| Crystal | Symmetry | Case | Method | Remark | Result | experimental value |
|---|---|---|---|---|---|---|
| tetragonal Hf0.5Zr0.5O2 in P42/nmc with Y at 6.25% of the cation sites, compensating O vacancies at 1.56% and non-compensating O vacancies at 3.12% of the O sites | - | cell and ions relaxed to zero stress, single Hf15Zr15Y2O61 SQS cell | HSE06 hybrid DFT | the same calculation in r2SCAN+rVV10 missed its lab check | mean static permittivity (at fixed strain) 40.4; lowest principal static permittivity (at fixed strain) 21.2; middle principal static permittivity (at fixed strain) 48.8; highest principal static permittivity (at fixed strain) 51.4 | - |
| a shorted capacitor of polar (Pca21) ZrO2 (001) between LaO-ended LaNiO3(001) electrodes | - | 8 cation planes thick, cubic perovskite LaNiO3 strained to fit the film, abrupt single-domain model, polarization counted from cubic fluorite | spin-polarized r2SCAN+rVV10 on geometries relaxed without spin | the same calculation in r2SCAN+rVV10 missed its lab check; the electrode is strained by up to 5.7%; an electrode reconstructed; includes any change in the interface's bonding | change in the electron barrier on polarization switching (pointing away from the electrode minus toward it) 0.34 eV | - |
| gaseous SiOI⁺ | - | singlet, cation of: iodooxosilicon | ωB97X-D3(BJ) | - | Hirshfeld charge on the Si atom 0.82 e; Hirshfeld charge on the O atom -0.28 e; Hirshfeld charge on the I atom 0.46 e | - |
| amorphous Ga-Zn mixed oxide with a molar Ga-to-Zn ratio of 5:1 | - | O atom (bonded to 4 Ga; 3.13 Å from the defect) at an O vacancy (charge 0; the missing O was bonded to 3 Ga; nearest metals Ga at 1.5 Å, Ga at 1.9 Å, Ga at 2.5 Å, Ga at 3.1 Å and Ga at 3.5 Å) | r2SCAN meta-GGA | not checked against measurements; a learned potential made the glass; with the core hole its sign may differ | initial-state O 1s binding-energy shift (relative to its element's mean in the defect-free film) -0.26 eV; initial-state O 1s binding-energy shift (relative to the same atom without the defect) -0.14 eV | - |
| reaction 51/13 Al3Ta(s) + Ta(N(CH3)2)5(g) → 22/13 Al4C3(s) + 5 AlN(s) + 64/13 TaC(s) + 15 H2(g) | - | - | optB88-vdW//rev-vdW-DF2 | this method missed its lab check, putting depositions too far uphill | electronic reaction energy -15.45 eV; reaction free energy with each gas at 1 bar (200 °C) -26.16 eV; reaction free energy with each gas at 1 bar (300 °C) -27.67 eV; reaction free energy with each gas at 1 bar (400 °C) -29.23 eV | - |
| Ir(CH2CHCH2)3* + O* → Ir(CH2CHCH2)2(CH2CCH2)* + OH* on Ir(211) | - | - | harmonic transition-state theory on optB88-vdW//rev-vdW-DF2 | the same calculation in rev-vdW-DF2 missed its lab check on barriers; a much lower path may exist | log10 of the forward rate constant in s⁻¹ (200 °C, per site at unit coverages) -12.7; log10 of the forward rate constant in s⁻¹ (300 °C, per site at unit coverages) -8.2; log10 of the forward rate constant in s⁻¹ (400 °C, per site at unit coverages) -5.0; log10 of the backward rate constant in s⁻¹ (300 °C, per site at unit coverages) -13.7 | - |
| Ta | Im-3m | (210) surface, unreconstructed, vicinal to (110) | r2SCAN+rVV10 on rescaled PBEsol geometries | not checked against measurements | surface energy 2.99 J/m2 | Ta (bcc, Im-3m): mean surface energy = 2.9 J/m² (best value, extrapolated to 0 K) |
| *SiBrI2 → *SiI2 + *Br on NbSi2(10-12) (Si-terminated) | - | - | harmonic transition-state theory on rev-vdW-DF2 | this method missed its lab check on barriers; the surface itself rearranges | log10 of the backward rate constant in s⁻¹ (300 °C, per site at unit coverages) 5.8 | - |
| SiOCH model surface of methylated a-SiO2 (2.8 Si-CH3/nm², 1.4 OH/nm²) | - | reaction [C4H7O2]* + Ru(EtCp)2 → EtCp* + [C4H7O2]Ru(EtCp) (Ru(EtCp)2 = bis(ethylcyclopentadienyl)ruthenium) at a full inhibitor layer of butanoic acid (bound by nPrCOOH + OH* → C4H7O2* + H2O; 0.7 per nm²), 1.45 nm² surface unit cell, gas-phase pressure of 10 Pa | transition-state theory on r2SCAN+rVV10 | not checked against measurements; a higher saddle may lie on the way; from a constrained structure, not a true saddle; one patch of a glass that a learned potential made; the slab may have a lower form; with estimated vibrations | log10 of the prefactor of the reaction from the adsorbed state in s⁻¹ (250 °C) 13.2; log10 of the rate constant of the reaction from the adsorbed state in s⁻¹ (250 °C) -15.1 | - |
| YB4 | No. 127 | structure optimized with r2SCAN | LAK + Boltzmann transport with a constant mean free path | the same calculation in r2SCAN missed its lab check; so anisotropic that a polycrystal's value can lie far from the mean | ordinary weak-field Hall coefficient at 295 K (negative if electron-like) (field along a) -1.04 ×10⁻¹⁰ m³/C; ordinary weak-field Hall coefficient at 295 K (negative if electron-like) (field along c) -16.6 ×10⁻¹⁰ m³/C; ordinary weak-field Hall coefficient at 295 K (negative if electron-like) (averaged over directions) -6.23 ×10⁻¹⁰ m³/C | - |
| α-Al2O3 | - | C-for-Al substitution, charge +2, spin 1/2, about C1 symmetry, nucleus: Al with 5 O at 1.80 to 1.93 Å, 1.88 Å from the atom with the most spin | r2SCAN on HSE06 geometries | the isotropic part lacks core polarization | isotropic ²⁷Al hyperfine coupling a -18.3 MHz; axial ²⁷Al hyperfine coupling b (A∥ = a + 2b) 0.86 MHz | - |
| the gas-phase dissociative ionization e⁻ + Rh(hfac)(cod) → Rh(hfac) + cod⁺ + 2 e⁻ | - | cod: 1,5-cyclooctadiene, hfac: hexafluoroacetylacetonato | B2GP-PLYP-D3(BJ)//ωB97X-D3(BJ) | not checked against measurements; a ground state's spin is unsure | thermochemical threshold energy at 0 K 12.74 eV | - |
| native copper oxide modeled as Cu2O(100) with 5.6 bridging OH nm⁻² | - | bis(ethylcyclopentadienyl)ruthenium adsorbed on a full inhibitor layer of bis(dimethylamino)dimethylsilane (bound by SiMe2(NMe2)2 + H* → SiC4H12N* + C2H7N; 1.4 per nm²), less one molecule per cell,, 1.43 nm² surface unit cell, gas-phase pressure of 10 Pa | transition-state theory on rev-vdW-DF2//r2SCAN+rVV10 | not checked against measurements; with estimated vibrations | log10 of the equilibrium fractional coverage by the intact molecule, ignoring reactions (250 °C) -5.1 | - |
| gas-phase dissociative electron attachment e⁻ + GeMe2Cl → GeMeCl⁻ + CH3 | - | - | ωB97M-V//ωB97X-D3(BJ) | not checked against measurements | thermochemical threshold energy at 0 K 0.69 eV | - |
| gas-phase dissociative ionization e⁻ + InMe3(OMe2) → InMe3 + Me2O⁺ + 2 e⁻ | - | - | PBE0-D3(BJ)//ωB97X-D3(BJ) | not checked against measurements | thermochemical threshold energy at 0 K 10.06 eV | - |
| Si(001)–SiO2 interface model 3 | - | Si atom (bonded to 4 Si at 2.34 to 2.35 Å; 2.6 Å from the defect's centre; 8.8 Å into the Si from the interface) at interstitial H (charge -1; 8.9 Å into the Si from the interface) in a stack | HSE06 ΔSCF | atoms' shifts narrowly missed their lab check; one small model of the interface; the frozen core made Si's shifts 12% too large in test molecules | core-level Si 2p binding-energy shift (relative to the mean line inside the Si without the defect) -0.60 eV | - |
| gas-phase reaction Zr(NEt2)4 + HF → ZrF(NEt2)3 + HNEt2 | - | - | ωB97M(2)//PBE0-D3(BJ) | not checked against measurements; the reactants first form a complex; the barrier from the reactants' complex may be much higher | activation enthalpy at 298 K (one step, from separated reactants) -40.4 kJ/mol | - |
| HfO2 with an amorphous structure | - | reaction Hf-O + NH3 → Hf-NH2 + H-O of one molecule with one Hf-O bond, scission of a representative 2.04 Å bond, with 6 O around the attacked hafnium and 3 Hf around the leaving oxygen, whose other bonds lie 103° and 140° from it | r2SCAN+rVV10 | this method missed its lab check on reaction energies; a learned potential made the glass; other bonds change too; the search is unsure in glasses with a metal; the attacked bond doesn't fully break; counted from a lower form of the glass | free energy of reaction (each gas at 1 bar, 25 °C) 2.10 eV; free energy of reaction (each gas at 1 bar, 400 °C) 2.77 eV; free energy of reaction (each gas at 1 bar, 900 °C) 3.62 eV | - |
| gas-phase dissociative ionization e⁻ + TiCl3(acac) → TiCl2(acac)⁺ + Cl + 2 e⁻ | - | acac: acetylacetonato | B2GP-PLYP-D3(BJ)//ωB97X-D3(BJ) | not checked against measurements | thermochemical threshold energy at 0 K 9.93 eV | - |
| AlN | No. 186 | ordered B-for-Al substitution (1 per 8 Al sites), wurtzite, charge-neutral Al7BN8 supercell, space group P3m1, (10-10)[-12-10] shear, other stress components relaxed | r2SCAN meta-GGA | - | distance between the B-N neighbours that the load stretches most (at 12.1% shear strain) 1.840 Å; distance between the B-N neighbours that the load stretches most (at 12.6% shear strain) 1.919 Å | - |
| In-Ga-Zn oxide (amorphous, 1:3:6 metal atomic ratio) | - | Ga atom (bonded to 5 O at 1.82 to 2.06 Å), quenched structure 4, no defects | LAK on r2SCAN geometries | such values missed their lab check; a learned potential made the glass | quadrupole coupling C_Q of ⁷¹Ga -11.1 MHz | - |
| bixbyite In2O3 | No. 206 | N–N complex (N(O)–N(O)), energetically preferred configuration in each charge state | HSE06 hybrid DFT | the supercell may bias an open shell's anisotropy; not checked against measurements | change in formation energy at a hydrostatic volume change of -1.5% (charge +3, Fermi level at the valence band top) 228 meV; change in formation energy at a hydrostatic volume change of +1.5% (charge +3, Fermi level at the valence band top) -229 meV; change in formation energy at -2% biaxial strain in the (001) plane in the most favourable orientation (charge +3, Fermi level at the valence band top) 279 meV; change in formation energy at +2% biaxial strain in the (001) plane in the most favourable orientation (charge +3, Fermi level at the valence band top) -314 meV; change in formation energy at -1% strain under uniaxial stress along [110] in the most favourable orientation (charge +3, Fermi level at the valence band top) 14 meV; change in formation energy at +1% strain under uniaxial stress along [110] in the most favourable orientation (charge +3, Fermi level at the valence band top) -64 meV | - |
| atomic Br adsorbed on Si-terminated C54-TiSi2(111) precovered with 8.8 Si per nm² | - | 1.36 nm² cell | RPBE//rev-vdW-DF2 | the same calculation in rev-vdW-DF2 missed its lab check on clean surfaces | adsorption energy (negative if bound) -2.38 eV; change in adsorption energy from the clean surface (positive if weaker) 0.03 eV | - |
| Mn at the (10-11)[1-210] symmetric tilt grain boundary in hcp Ru | - | one solute atom per 0.66 nm² | r2SCAN meta-GGA | not checked against measurements | free-surface segregation energy from a substitutional site in bulk Ru (negative if bound) (solute at its most stable site on either fracture surface) -0.77 eV | - |
| C15 ZrMo2 | Fd-3m | - | r2SCAN meta-GGA | not checked against measurements | share of the Fermi surface area (open sheets) 56 %; share of the Fermi surface area (closed hole pockets) 44 % | - |
| Mo substituting for Al at the Σ3 (112)[1-10] symmetric tilt grain boundary in NiAl with the CsCl structure | - | substitutional at the most compressed Al site, one solute per 0.80 nm² | r2SCAN meta-GGA | not checked against measurements | segregation energy from a substitutional site in bulk NiAl (negative if bound) -0.09 eV | - |
| glassy InGaZnO4 | - | In atom (bonded to 6 O; 2.92 Å from the defect) at interstitial H (charge -1; as a hydroxyl; nearest metals Zn at 2.5 Å, Zn at 2.6 Å, In at 2.6 Å, In at 2.8 Å and Ga at 2.9 Å) | HSE06 on r2SCAN geometries | such values missed their lab check, which had only other elements; a learned potential made the glass; metals trap two of the electrons, and in HSE06 such forms are almost never as stable as charge +1; includes a lasting rearrangement of the glass | quadrupole coupling C_Q of ¹¹⁵In 142 MHz | - |
| 4H-SiC | - | Si–vacancy complex (Si(C)–V(C)), polytype 4H, defect charge +2, C position with 4-fold Si coordination at 1.89 Å | r2SCAN meta-GGA | such values missed their lab check; the frozen core may make Si's shifts 10 to 20% too large | initial-state Si 2p binding-energy shift from the perfect crystal (one atom 3.2 Å from the defect's centre) 1.13 eV; initial-state Si 2p binding-energy shift from the perfect crystal (one atom 3.5 Å from the defect's centre) 0.11 eV | - |
| SiH3I adsorbed on the (10-12) facet of TaSi2 with Si as the terminating layer | - | - | rev-vdW-DF2 | - | shortest bond from adsorbate I to surface Ta 3.12 Å; Si-H bond length within the adsorbate 1.49 Å; Si-I bond length within the adsorbate 2.51 Å | - |
| BaZrO3 in its perovskite form | - | (110) film at +2% biaxial strain, space group Ibam, pseudocubic axes a ≤ b, single domain at 0 K and fixed strain | GGA-PBEsol | not checked against measurements | mean static permittivity 75.6; static permittivity normal to the film 52.1; static permittivity along a 65.4; static permittivity along b 65.6; static permittivity along c 95.9 | - |
| adlayer of chd on Al-terminated RuAl(100) | - | 1.07 nm² cell, chd: 1,3-cyclohexadiene | RPBE//rev-vdW-DF2 | not checked against measurements | mean adsorption energy per adsorbate (negative if bound) (0.9 per nm²) -0.72 eV; mean adsorption energy per adsorbate (negative if bound) (1.9 per nm²) -0.62 eV; mean adsorption energy per adsorbate (negative if bound) (2.8 per nm²) -0.46 eV | - |
| dissociative electron ionisation of an isolated GeCl3 molecule into GeCl2⁺, atomic chlorine and 2 outgoing electrons | - | - | r2SCAN-D4//ωB97X-D3(BJ) | not checked against measurements | thermochemical threshold energy at 0 K 12.12 eV | - |